Computed values

V<sub>3</sub>TaN<sub>4</sub> (Cmm2) by DFT-PBEsol (remark: without LO-TO splitting) => maximum zone-center phonon frequency (no LO-TO splitting) 696 1/cm
TaAlBa<sub>2</sub>O<sub>6</sub> (Fm-3m), +1.5% uniaxial strain along [001] by DFT-PBEsol (remark: without LO-TO splitting) => maximum zone-center phonon frequency (no LO-TO splitting) 779 1/cm
ZnV<sub>6</sub>Sb (Pm-3) by PET-OMat-S (machine-learned potential) (remark: without LO-TO splitting) => maximum zone-center phonon frequency (no LO-TO splitting) 252 1/cm
cubic InScF₆ (Fm-3m, No. 225) by DFT-PBEsol (remark: without LO-TO splitting) => maximum zone-center phonon frequency (no LO-TO splitting) 632 1/cm
Au<sub>6</sub>PdHg (I4/mmm) by DFT (r2SCAN) (remark: without LO-TO splitting) => maximum zone-center phonon frequency (no LO-TO splitting) 141 1/cm
PtCu<sub>2</sub>Ag (P-6m2) by DFT-PBEsol (remark: without LO-TO splitting) => maximum zone-center phonon frequency (no LO-TO splitting) 226 1/cm
In<sub>2</sub>PdLaSi (Imm2) by hybrid DFT (HSE06) (remark: without LO-TO splitting) => maximum zone-center phonon frequency (no LO-TO splitting) 324 1/cm
Ba2WO5 (Pnma), +2% uniaxial strain along [001] by DFT-PBEsol (remark: without LO-TO splitting) => maximum zone-center phonon frequency (no LO-TO splitting) 828 1/cm
AlZnMgCa (F-43m), at 6 GPa by hybrid DFT (HSE06) (remark: without LO-TO splitting) => maximum zone-center phonon frequency (no LO-TO splitting) 294 1/cm
Cu<sub>2</sub>LaMg (Fm-3m), +3.6% biaxial strain in the (111) plane, other dimensions held by PET-OMAD-S (machine-learned potential) (remark: without LO-TO splitting) => maximum zone-center phonon frequency (no LO-TO splitting) 197 1/cm
ordered Zn<sub>0.75</sub>Hg<sub>0.25</sub>Sn<sub>2</sub> (Pm-3m) by DFT-PBEsol (remark: without LO-TO splitting) => maximum zone-center phonon frequency (no LO-TO splitting) 141 1/cm
ordered Ge<sub>0.5</sub>Si<sub>0.5</sub>C (P-4m2), at 2 GPa by DFT-PBEsol (remark: without LO-TO splitting) => maximum zone-center phonon frequency (no LO-TO splitting) 787 1/cm